Calculated properties

Compound; Case; Method; Remark; sum of the two in-plane components of the infrared intensity per cell [km/mol]
α-cristobalite SiO2(101) with 4.9 NH2 per nm²; "band of the rock of NH2 bonded to Si (mixed with the motion of the slab's own bonds; Si-N stretch of NH2 bonded to Si; 9 modes per cell), 1.6 nm² cell"; DFT-PBEsol; "not checked against measurements; one of several forms of this termination; rough, from few k-points"; 970